Simulation summary

Q: What does r²SCAN give for the (001) surface of Cs3(HSeO4)(SeO4) [P21/m] (ending in O over Cs, from the bulk band edges)?
A: The IP is 6.24 eV.

Q: What does r²SCAN give for ScAl(BO3)2(10-14) [R-3, #148] (top layer O, then O and B, from the bulk band edges)?
A: The IP is 7.88 eV.

Task: estimate the r²SCAN result for ZnS(11-20) [P3m1, #156] (top layer ZnS, then ZnS, from the bulk band edges).
Answer: IP 6.33 eV
In experiments on ZnS (phase not stated), the ionisation energy is 7.5 eV.

Q: What does r2SCAN+rVV10 give for GaS2(010) [P-1, #2] (top layer S, then S and 2 Ga, from the bulk band edges)?
A: The IP is 5.38 eV.

Task: estimate the r²SCAN result for Ba3O2S(10-12) [P-3m1, #164] (top layer Ba, then O, from the bulk band edges).
Answer: IP 3.86 eV

Q: What does HSE give for the (010) surface of K2PdS2 [Immm] (ending in S over K2Pd, from the bulk band edges)?
A: The IP is 6.04 eV.

Task: estimate the HSE result for the (101) surface of Mg2Cd2TeSe3 [C2] (ending in Mg over Cd2TeSe3, from the bulk band edges).
Answer: IP 6.40 eV

Q: What does r²SCAN give for MgCdS2(001) [P-4m2, #115] (top layer half a layer of Cd, then S and Cd, from the bulk band edges)?
A: The IP is 6.00 eV.

Q: What does r²SCAN give for Cu2Ga2TeS3(20-1) [C2, #5] (top layer Cu, then S, from the bulk band edges)?
A: The IP is 5.13 eV.

Task: estimate the HSE result for LaY3O6(001) [C2, #5] (top layer Y, then O, from the bulk band edges).
Answer: IP 5.15 eV

Task: estimate the HSE result for the (110) surface of BaCa2(CO3)2F2 [Cmcm] (ending in half a plane of Ba over 2 O, from the bulk band edges).
Answer: IP 6.31 eV

Task: estimate the r²SCAN result for the (001) surface of HfTiO4 [I-4m2] (ending in O over Hf, from the bulk band edges).
Answer: IP 6.88 eV

Task: estimate the r2SCAN+rVV10 result for the (001) surface of ScSbSe3 [P21/m] (ending in Se over Se and Sb, from the bulk band edges).
Answer: IP 5.39 eV

Task: estimate the r²SCAN result for the (001) surface of Ti2Pt2GaSb [I-42d] (ending in half a plane of Pt over Ti2GaSb, from the bulk band edges).
Answer: IP 4.73 eV

Q: What does HSE give for VS(21-30) [P63/mmc, #194] (top layer S, then 2 V, S and S, from the bulk band edges)?
A: The IP is 5.41 eV.

Q: What does r²SCAN give for Ag3FeF8(010) [P1, #1] (top layer F, then AgF, from the bulk band edges)?
A: The IP is 7.12 eV.